Crystal	Space group	Case	Method	Remark	Result
ScInGaAlO6	R3	1 + 1 superlattice	SevenNet-0 (machine-learned potential)	-	arithmetic mean of the Voigt and Reuss shear moduli 71.50 GPa; Young's modulus E in the Hill approximation 187.3 GPa; second-order elastic constant C11 307.3 GPa; second-order elastic constant C12 147.2 GPa; second-order elastic constant C13 93.67 GPa; second-order elastic constant C33 227.8 GPa
monoclinic NiPdGeSi	Pm	periodic 1/1 multilayer	PET-OMat-S (machine-learned potential)	-	arithmetic mean of the Voigt and Reuss shear moduli 49.39 GPa; Young's modulus E in the Hill approximation 132.4 GPa; maximum zone-centre vibrational frequency of the computational cell 344.8 1/cm
Ge2TeS3	C2	-	PET-MAD-S 1.6+D3(BJ) (machine-learned potential)	-	arithmetic mean of the Voigt and Reuss shear moduli 14.59 GPa; Young's modulus E in the Hill approximation 36.45 GPa; maximum zone-centre vibrational frequency of the computational cell 379.0 1/cm; Voigt-Reuss-Hill Poisson ratio ν_VRH 0.249; speed of sound (longitudinal, polycrystalline) 3.348 km/s; transverse wave speed cT in a polycrystalline solid 1.934 km/s
monoclinic PdCo2Pt	C2/m	-	SevenNet-0 (machine-learned potential)	-	arithmetic mean of the Voigt and Reuss shear moduli 67.61 GPa; Young's modulus E in the Hill approximation 180.7 GPa; maximum zone-centre vibrational frequency of the computational cell 203.9 1/cm
orthorhombic ordered In0.5Ga0.5P0.5Sb0.25As0.25	Pmm2	periodic 1/1 multilayer	DFT (PBE)	doubtful	arithmetic mean of the Voigt and Reuss shear moduli 31.04 GPa; Young's modulus E in the Hill approximation 78.32 GPa; Voigt-Reuss-Hill Poisson ratio ν_VRH 0.262; Vickers hardness (empirical model) 4.687 GPa; speed of sound (longitudinal, polycrystalline) 4.426 km/s; transverse wave speed cT in a polycrystalline solid 2.515 km/s
CuAu-ordered In0.5Ga0.5Sb	-	periodic 1/1 multilayer	r2SCAN meta-GGA	doubtful	arithmetic mean of the Voigt and Reuss shear moduli 24.32 GPa; Young's modulus E in the Hill approximation 61.46 GPa; Voigt-Reuss-Hill Poisson ratio ν_VRH 0.263; Vickers hardness (empirical model) 3.673 GPa; speed of sound (longitudinal, polycrystalline) 3.691 km/s; transverse wave speed cT in a polycrystalline solid 2.092 km/s
ZrHfTiPdSi4	Pm	1 + 1 superlattice	PET-OMat-S (machine-learned potential)	-	arithmetic mean of the Voigt and Reuss shear moduli 47.39 GPa; Young's modulus E in the Hill approximation 127.2 GPa; maximum zone-centre vibrational frequency of the computational cell 404.8 1/cm
tetragonal Ni4Co	I4/m	-	SevenNet-l3i5 (machine-learned potential)	-	arithmetic mean of the Voigt and Reuss shear moduli 96.88 GPa; Young's modulus E in the Hill approximation 253.7 GPa; second-order elastic constant C11 328.0 GPa; second-order elastic constant C12 154.9 GPa; second-order elastic constant C13 184.9 GPa; second-order elastic constant C33 291.0 GPa